wurtzite beryllia, oxygen-vacancy-assisted migration of oxygen-site nitrogen, path: the lowest for long-range travel within one plane, charge +1
functional: HSE06
remark: a rival form or path lies close; not checked against measurements
migration volume ΔV_m = ∂E_m/∂P: 1.3 Å^3
strain derivative of the migration barrier for biaxial strain in the (001) plane (tensile positive): 22 meV/%
(∂E_m/∂ε)_min over orientations, uniaxial stress along [100], tension positive: -37 meV/%
maximum strain derivative of the migration barrier over orientations, uniaxial stress along [100] (tensile strain positive): 98 meV/%

body-centered cubic wolfram, tungsten-vacancy-assisted migration of tungsten-site indium, path: the lowest for long-range travel
functional: PBEsol
remark: this method missed its lab check
migration volume ΔV_m = ∂E_m/∂P: 0.7 Å^3
lowest slope of migration energy vs. tensile biaxial strain in the (110) plane among hop orientations: -91 meV/%
biaxial strain sensitivity of the activation energy for migration, (110) plane, tension positive, signed maximum over orientations: 76 meV/%
(∂E_m/∂ε)_min over orientations, uniaxial stress along [100], tension positive: -13 meV/%
maximum strain derivative of the migration barrier over orientations, uniaxial stress along [100] (tensile strain positive): 6 meV/%

niobium metal (Nb) [Im-3m], nitrogen diffusing interstitially, path: the lowest for long-range travel
functional: RPBE
remark: an unconfirmed saddle; the same calculation in PBEsol missed its lab check
migration volume ΔV_m = ∂E_m/∂P: 2.7 Å^3
lowest slope of migration energy vs. tensile biaxial strain in the (110) plane among hop orientations: -33 meV/%
biaxial strain sensitivity of the activation energy for migration, (110) plane, tension positive, signed maximum over orientations: 23 meV/%
(∂E_m/∂ε)_min over orientations, uniaxial stress along [100], tension positive: -29 meV/%
maximum strain derivative of the migration barrier over orientations, uniaxial stress along [100] (tensile strain positive): 33 meV/%

hafnium zirconate (HfZrO4) [Pc], gallium diffusing interstitially, an ordered alloy, path: the lowest for long-range travel along one line, charge +1
functional: HSE06
remark: a rival form or path lies close; not checked against measurements
migration volume ΔV_m = ∂E_m/∂P: 10.7 Å^3
strain derivative of the migration barrier for biaxial strain in the (001) plane (tensile positive): -249 meV/%
change in migration barrier per unit tensile strain, uniaxial stress along [100]: -84 meV/%

osbornite (titanium mononitride), hydrogen diffusing interstitially, path: the lowest for long-range travel
functional: PBEsol
remark: a rival form or path lies close; not checked against measurements
migration volume ΔV_m = ∂E_m/∂P: 0.1 Å^3
strain derivative of the migration barrier for biaxial strain in the (001) plane (tensile positive): -3 meV/%
change in migration barrier per unit tensile strain, uniaxial stress along [100]: -1 meV/%

wurtzite GaN [P63mc], Sc migration by the vacancy mechanism, path: the lowest for long-range travel within one plane, on Ga's site, paired with a vacancy of Ga, charge -3
functional: HSE06
remark: a rival form or path lies close; not checked against measurements
migration volume ΔV_m = ∂E_m/∂P: -2.2 Å^3
strain derivative of the migration barrier for biaxial strain in the (001) plane (tensile positive): 109 meV/%
(∂E_m/∂ε)_min over orientations, uniaxial stress along [100], tension positive: -22 meV/%
maximum strain derivative of the migration barrier over orientations, uniaxial stress along [100] (tensile strain positive): 141 meV/%

fcc iridium [Fm-3m], carbon diffusing interstitially, path: the lowest for long-range travel
functional: PBEsol
remark: this method missed its lab check
migration volume ΔV_m = ∂E_m/∂P: 2.7 Å^3
lowest slope of migration energy vs. tensile biaxial strain in the (111) plane among hop orientations: -311 meV/%
biaxial strain sensitivity of the activation energy for migration, (111) plane, tension positive, signed maximum over orientations: -23 meV/%
change in migration barrier per unit tensile strain, uniaxial stress along [100]: -28 meV/%

beta-Ga2O3 [C2/m], Cl migration by the interstitial mechanism, path: the lowest for long-range travel along one line, charge -1
functional: HSE06
remark: a rival form or path lies close; not checked against measurements
migration volume ΔV_m = ∂E_m/∂P: 0.0 Å^3
strain derivative of the migration barrier for biaxial strain in the (001) plane (tensile positive): -14 meV/%
change in migration barrier per unit tensile strain, uniaxial stress along [100]: 27 meV/%

hcp ruthenium metal, ruthenium-vacancy-assisted migration of ruthenium-site titanium, path: the lowest for long-range travel
functional: PBEsol
remark: a rival form or path lies close; this method missed its lab check
migration volume ΔV_m = ∂E_m/∂P: 1.8 Å^3
strain derivative of the migration barrier for biaxial strain in the (001) plane (tensile positive): -81 meV/%
(∂E_m/∂ε)_min over orientations, uniaxial stress along [100], tension positive: -68 meV/%
maximum strain derivative of the migration barrier over orientations, uniaxial stress along [100] (tensile strain positive): 27 meV/%

diamond cubic elemental silicon, silicon-vacancy-assisted migration of silicon-site antimony, path: the lowest for long-range travel, charge -1
functional: HSE06
remark: a rival form or path lies close; the same calculation in r2SCAN missed its lab check
migration volume ΔV_m = ∂E_m/∂P: -2.9 Å^3
lowest slope of migration energy vs. tensile biaxial strain in the (001) plane among hop orientations: -130 meV/%
biaxial strain sensitivity of the activation energy for migration, (001) plane, tension positive, signed maximum over orientations: 98 meV/%
(∂E_m/∂ε)_min over orientations, uniaxial stress along [110], tension positive: -61 meV/%
maximum strain derivative of the migration barrier over orientations, uniaxial stress along [110] (tensile strain positive): 50 meV/%

α-germanium, beryllium diffusing interstitially, path: the lowest for long-range travel, charge +2
functional: PBEsol
remark: the same calculation in r2SCAN missed its lab check
migration volume ΔV_m = ∂E_m/∂P: -2.8 Å^3
strain derivative of the migration barrier for biaxial strain in the (001) plane (tensile positive): 14 meV/%
change in migration barrier per unit tensile strain, uniaxial stress along [110]: 7 meV/%

α-quartz SiO2 [P3221], Pd migration by the interstitial mechanism, path: the lowest for long-range travel along one line, charge 0
functional: r2SCAN
remark: a rival form or path lies close; not checked against measurements
migration volume ΔV_m = ∂E_m/∂P: 1.7 Å^3
strain derivative of the migration barrier for biaxial strain in the (001) plane (tensile positive): -4 meV/%
(∂E_m/∂ε)_min over orientations, uniaxial stress along [100], tension positive: -24 meV/%
maximum strain derivative of the migration barrier over orientations, uniaxial stress along [100] (tensile strain positive): 10 meV/%